Calculated properties

* In₂PtY₅ (Pbam): r2SCAN average net Bader charge per Y atom 1.47 e, average net Bader charge per Pt atom -2.89 e, average net Bader charge per In atom -2.24 e
* CoSc6Te5 (C2/m): r²SCAN+rVV10 average net Bader charge per Co atom -2.57 e, average net Bader charge per Sc atom 1.53 e, average net Bader charge per Te atom -1.32 e
* MoRh₄ (I4/m): r2SCAN average net Bader charge per Mo atom 1.00 e, average net Bader charge per Rh atom -0.25 e
* CaYS2 (P4/mmm): r2SCAN average net Bader charge per Ca atom 1.44 e, average net Bader charge per Y atom 1.80 e, average net Bader charge per S atom -1.62 e
* Ba4OBr6 (P63mc): r²SCAN+rVV10 average net Bader charge per Ba atom 1.55 e, average net Bader charge per O atom -1.44 e, average net Bader charge per Br atom -0.79 e
* Cu₂Na₃O₆Sb (C2/m): r²SCAN+U average net Bader charge per Na atom 0.87 e, average net Bader charge per Cu atom 1.16 e, average net Bader charge per Sb atom 2.97 e, average net Bader charge per O atom -1.32 e
* B₂Ge₂O₅ (P1): r2SCAN average net Bader charge per Ge atom 1.37 e, average net Bader charge per B atom 2.43 e, average net Bader charge per O atom -1.52 e
* ordered ZnIn₀.₅Ga₀.₅ (Cmcm): r2SCAN average net Bader charge per Zn atom -0.03 e, average net Bader charge per In atom 0.28 e, average net Bader charge per Ga atom -0.21 e
* N₃SrW (P1): r2SCAN average net Bader charge per Sr atom 1.56 e, average net Bader charge per W atom 2.47 e, average net Bader charge per N atom -1.34 e
* CoGa₄Ir₂La (R3̄m): r2SCAN average net Bader charge per La atom 1.50 e, average net Bader charge per Co atom 0.05 e, average net Bader charge per Ir atom -1.41 e, average net Bader charge per Ga atom 0.32 e
* Ba₂BeSb₂ (Ibam): r²SCAN+rVV10 average net Bader charge per Ba atom 1.29 e, average net Bader charge per Be atom 1.31 e, average net Bader charge per Sb atom -1.95 e
* barium cadmium niobate (P3̄m1): r2SCAN average net Bader charge per Ba atom 1.61 e, average net Bader charge per Cd atom 1.34 e, average net Bader charge per Nb atom 2.82 e, average net Bader charge per O atom -1.31 e
* Mn₃Pd₂Te₈ (C2/m): r²SCAN+rVV10 average net Bader charge per Mn atom 0.87 e, average net Bader charge per Pd atom -0.08 e, average net Bader charge per Te atom -0.31 e
* Sc3AgGa2 (P-3m1): r2SCAN average net Bader charge per Sc atom 1.46 e, average net Bader charge per Ag atom -1.36 e, average net Bader charge per Ga atom -1.51 e
* Fr6I5Cl (C2/m): r²SCAN+rVV10 average net Bader charge per Fr atom 0.83 e, average net Bader charge per I atom -0.82 e, average net Bader charge per Cl atom -0.87 e
* Na₄Si₂Te₆Yb (C2): r²SCAN+rVV10 average net Bader charge per Na atom 0.85 e, average net Bader charge per Yb atom 1.47 e, average net Bader charge per Si atom 0.75 e, average net Bader charge per Te atom -1.06 e